Computed values

compound & space group & system & theory & remark & result \\
\hline
monoclinic P21/c Hf$_{0.5}$Zr$_{0.5}$O$_2$ with 6.25% cation-site Gd doping and 1.56% of O sites vacant for charge compensation & - & clamped to the polar phase's (001) plane at +1% biaxial strain, in its own lowest orientation, one quasi-random Hf15Zr15Gd2O63 cell & HSE06 on r²SCAN+rVV10 geometries & not checked against measurements; 4f levels left out & calculated band gap E$_g$ (counting any defect levels) 5.36 eV \\
amorphous indium-gallium oxide (2:1 In:Ga) & - & In atom (neighbours O at 2.11, 2.13, 2.13 and 2.19 Å; nearest metal In at 3.25 Å; 2.06 Å from the defect) with the most spin in its sphere at an O vacancy (charge +1; the missing O was bonded to 4 In; nearest metals In at 2.1 Å, In at 2.1 Å, In at 2.4 Å, In at 2.4 Å and Ga at 3.8 Å) & DFT-r2SCAN & not checked against measurements; a learned potential made the glass; it may ionize in a larger cell; this method's Ga and In couplings were 30 to 70% too small in two measured radicals; the isotropic part lacks core polarization & isotropic ¹¹⁵In HFCC 1773 MHz; smallest-magnitude principal value of the ¹¹⁵In hyperfine tensor 1723 MHz; second-strongest principal hyperfine coupling to the indium-115 nucleus 1727 MHz; principal ¹¹⁵In hyperfine coupling constant of greatest magnitude 1867 MHz \\
N-covered Ir(111) at a coverage of 15.7 N atoms/nm², starting from the clean surface & - & reaction N(g) → N(surface), 0.76 nm² cell & r²SCAN+rVV10 & this method missed its lab check; a rebuilt layer, which a real surface needn't reach & ΔE$_r$ averaged over coverage from 0 to this value -4.14 eV \\
the gas-phase reaction Se(NiPr2)2 → Se(NHiPr)(NiPr2) + propene & - & - & transition-state theory on ωB97M-V//PBE0-D3(BJ) & not checked against measurements & log10(k∞/s⁻¹) at 200 °C -17.1; log10(k∞/s⁻¹) at 300 °C -11.8; log10(k∞/s⁻¹) at 400 °C -8.1 \\
AlN & P63mc & ordered alloy with C on 1 of 8 N sites, wurtzite structure, neutral Al8N7C cell of symmetry Cm, in shear on (10-10) along [-12-10], other stresses relaxed & DFT-PBEsol & the magnetic moment jumps along the path; the cell distorts with no load, and only one orientation of that was followed & true shear stress τ at γ = 21% 13.6 GPa; true shear stress τ at γ = 22.8% 13.6 GPa; true shear stress τ at γ = 24.5% 13.0 GPa \\
the gas-phase dissociation IrOI2 → IrI2 + O & - & - & ωB97M-V//ωB97X-D3(BJ) & not checked against measurements & 0 K bond dissociation energy 4.13 eV \\
non-crystalline In–Ga–Zn oxide with [In]:[Ga]:[Zn] = 1:3:2 & - & O atom (neighbours Ga at 1.84 Å (which has 3 O), Ga at 1.92 Å (5 O), Zn at 2.12 Å (4 O), In at 2.58 Å (6 O); 3.24 Å from the defect) at an O vacancy (charge +1; the missing O was bonded to 2 Ga and 1 Zn; nearest metals Ga at 1.9 Å, Ga at 1.9 Å, Zn at 2.8 Å, Ga at 3.2 Å and Ga at 3.3 Å) & HSE06 on r²SCAN geometries & not checked against measurements; a learned potential made the glass; this form is never the stable one in HSE06 & isotropic ¹⁷O hyperfine constant a$_{iso}$ -22.2 MHz; ¹⁷O hyperfine principal value (smallest in magnitude) -5.4 MHz; principal ¹⁷O HFCC (middle in magnitude) -5.6 MHz; largest-magnitude principal value of the ¹⁷O hyperfine tensor -55.7 MHz \\
SiHF$_2$ adsorbate on a Ni/Si-terminated NiSi(010) slab (bulk axes b < a < c) & - & - & rev-vdW-DF2 & this method missed its lab check & formation energy relative to HF(g), SiH$_4$(g) and H$_2$(g) -3.32 eV \\
amorphous InGaZnO4 (cooled at 270 K/ps) & - & O atom (bonded to 1 Ga and 3 Zn at 1.83 to 2.24 Å), defect-free, quenched sample 3 & r²SCAN with semicore states & such values missed their lab check; a learned potential made the glass & ¹⁷O quadrupolar coupling constant C_Q -3.10 MHz \\
bare TiN(100) compared with a-Si$_3$N$_4$ terminated by 4.3 NH$_2$ and 4.3 NH groups per nm² & - & initial uptake of tricarbonyl(trimethylenemethane)ruthenium after the inhibitor ethanol (100 Pa; a full layer wherever it stays), precursor at 10 Pa & transition-state theory on rev-vdW-DF2//r²SCAN+rVV10 (no better than guessing on published processes) & this method missed its lab check on sticking probabilities; first steps on ideal surfaces, not a film's selectivity; one patch of a glass that a learned potential made; the limits are for a further step that takes 1 s or no time; the slab has a lower form; this approach missed its lab check on selectivity; uptake on Si3N4 is rough; uptake on TiN(100) may be too low & lower end of the estimated range of log10 of the TiN(100) versus Si$_3$N$_4$ uptake-rate ratio at 150 °C -22.4; lower end of the estimated range of log10 of the TiN(100) versus Si$_3$N$_4$ uptake-rate ratio at 250 °C -19.0; lower end of the estimated range of log10 of the TiN(100) versus Si$_3$N$_4$ uptake-rate ratio at 350 °C -18.0; upper limit of the common logarithm of the ratio of the uptake rate on the (100) surface of TiN to that on Si$_3$N$_4$ at 150 °C -17.2; upper limit of the common logarithm of the ratio of the uptake rate on the (100) surface of TiN to that on Si$_3$N$_4$ at 250 °C -13.5; upper limit of the common logarithm of the ratio of the uptake rate on the (100) surface of TiN to that on Si$_3$N$_4$ at 350 °C -11.2 \\
a-HfO$_2$ with a surface OH coverage of 6.7 per nm² & - & reaction O-H* + HfCl4 → O-HfCl3* + HCl at a full inhibitor layer of iodoethane (bound by EtI → C2H5* + I*; 1.7 per nm²), 1.19 nm² cell, gas at 10 Pa & transition-state theory on rev-vdW-DF2//r²SCAN+rVV10 & not checked against measurements; one patch of a glass that a learned potential made; with estimated vibrations & log10 of the net turnover frequency in s⁻¹ at 150 °C, neglecting competing reactions 1.3; log10 of the net turnover frequency in s⁻¹ at 250 °C, neglecting competing reactions 2.6; log10 of the net turnover frequency in s⁻¹ at 350 °C, neglecting competing reactions 2.0 \\
the reaction SiHN(CH3)2* → SiN(CH3)2* + H* on Si-terminated Mo3Si(110) & - & - & r²SCAN+rVV10//rev-vdW-DF2 & not checked against measurements & ΔE$_r$ (each adsorbed species calculated separately) 0.28 eV \\